DFT results

Si4GeC3 [P-43m], +1.6% biaxial strain in the (001) plane by PBEsol → softest optical mode frequency at q = 0 (negative if unstable) 196.7 cm⁻¹